Simulation summary

Ba3SnSe3S (No. 160) was studied in r2SCAN, where its electron effective mass equals 0.30 m_e.

TlLa5Te8 (I-4) was studied in r2SCAN, where its V/N equals 33.5 Å3/atom.

Cs2PtSb2 (No. 63) was studied in r²SCAN+rVV10 with independent particles and r²SCAN+rVV10's gap, where its independent-particle electronic dielectric constant equals 10.59 and its spread of the absorption onset energy E_onset between polarisations equals 0.16 eV.

Within a learned potential, harmonic, on a structure that the potential relaxed and DFT didn't, Cs2AgGaF6 (No. 225) is found to have a MLIP-predicted lowest ω_opt(Γ) (< 0 if imaginary) of 79 cm-1, a highest Γ-point phonon frequency without LO-TO splitting (machine-learning potential) of 545 cm-1, a lowest cell-doubling zone-boundary phonon frequency (MLIP, imaginary modes shown as negative) of 48 cm-1, a most negative phonon frequency (MLIP, 0 if no imaginary modes) of 0 cm-1, an upper limit of the phonon spectrum predicted by an ML potential of 545 cm-1 and a MLIP-predicted mean phonon wavenumber of 210 cm-1.

Li2CuAlAs2 (No. 72) was studied in r²SCAN+rVV10, where its magnetic moment equals 0.00 Bohr magnetons per atom.

Within r2SCAN, ScMoRu2 (No. 225) is found to have a decomposition energy ΔEd (compound minus competing phases) of 107 meV per atom and a total density of states (TDOS) at EF of 0.70 per eV per atom.

Ra3Au (No. 71) was studied in r2SCAN, where its V/N equals 60.0 Å3/atom.

PbHg2S3 (No. 5) was studied in r²SCAN with spin-orbit coupling, where its r²SCAN spin-splitting energy ΔE at the VBM equals 9 meV, its conduction-band-edge spin splitting calculated with r²SCAN equals 107 meV, its Rashba coupling strength αR at the bottom of the conduction band in r2SCAN equals 1.00 eV Å, its fraction of the CBM spin texture along a single axis (r2SCAN) equals 98 % and its overall single-axis fraction of the CBM spin texture (r2SCAN) equals 77 %.

Li3AlCl6 (No. 146) was studied in time-dependent LDA, where its energy of the dominant peak in the electron energy-loss spectrum from time-dependent DFT equals 20.6 eV.

LiCuCN2 (No. 49) was studied in r2SCAN, where its magnetic moment equals 0.00 Bohr magnetons per atom.

Within r²SCAN+rVV10, RbIBrCl (No. 62) is found to have a mass density of 4.00 g/cm³, a decomposition energy ΔEd (compound minus competing phases) of -9 meV per atom and a cohesive energy of 2.48 eV/atom.

Ni2MnSi (Fm-3m) was studied in r2SCAN, where its V/N equals 11.3 Å3/atom.